tetragonal Mg5Ni (space group P4/mmm, tetragonal), (110)-oriented surface, 4.4 Å film; r2SCAN+rVV10; work function 3.56 eV
orthorhombic Ti3W (space group Cmcm, orthorhombic), (001)-oriented surface, 6.6 Å film; DFT-PBEsol; work function 4.56 eV
Zr6Ru5Pd (space group Immm), (001) surface, 6.9 Å film; WC; work function 3.83 eV
orthorhombic Mg5Rh6Bi (space group Cmmm, orthorhombic), (010)-oriented surface, 13.2 Å film; DFT-r2SCAN; work function 4.29 eV
orthorhombic CoSn4 (space group Ccce, orthorhombic), (010)-oriented surface, 23.0 Å film; vdW-DF3-opt1; work function 4.42 eV
YSc2S3 (space group P-3m1), (11-20) surface, 3.7 Å film; DFT (LDA); work function 3.18 eV
FeIr2Rh, (100)-cut slab, about 8 Å thick ({110} on the underlying tetragonal axes); DFT-PBEsol; work function 5.18 eV
Ba2PtAs2 (space group C2/m), (010) surface, 8.5 Å film; WC; work function 2.35 eV
rhombohedral VMo2C2 (space group R-3m, rhombohedral), (11-20)-oriented surface, 8.9 Å film; r2SCAN+SOC; work function 4.08 eV
orthorhombic Mg2ZnSi (space group Amm2, orthorhombic), (010)-oriented surface, 7.8 Å film; DFT-HSE06; work function 4.12 eV
InGaTe, (11-20)-cut slab, about 8 Å thick; DFT-PBEsol; work function 3.96 eV
tetragonal Sc5Ag4In (space group P4/mmm, tetragonal), (110)-oriented surface, 9.6 Å film; DFT-PBEsol; work function 3.74 eV
Rh6Al2B (space group Fm-3m), (111) surface, 18.0 Å film; optB88-vdW; work function 5.23 eV
ZrTeHI, Sb_Te center in a sheet, 1 in 9; DFT-r2SCAN (remark: doubtful); work function 4.16 eV
tetragonal MoRh (space group P4/mmm, tetragonal), (110)-oriented surface, 9.6 Å film; DFT-r2SCAN; work function 4.45 eV
YSc2Pd4In (space group R-3m), (10-10) surface, 6.7 Å film; DFT-r2SCAN; work function 3.40 eV